Calculated properties

Compound & Space group & System & Functional & Remark & Isotropic ¹⁷O hyperfine constant A$_{iso}$ [MHz] & ¹⁷O anisotropic HFCC A$_{aniso}$ (A∥ = A$_{iso}$ + 2A_aniso) [MHz] \\
\hline
alpha-Al$_2$O$_3$ & R$\bar{3}$c, #167 & Ru interstitial (Ru$_\text{i}$), charge -1, spin 1/2, about C1 symmetry, nucleus: O with 3 Al at 1.80 to 1.97 Å, 2.77 Å from the atom with the most spin & r2SCAN on HSE06 geometries & this charge is never the stable one; in a test radical the isotropic part was over 25% off the all-electron value & -87.0 & -7.99 \\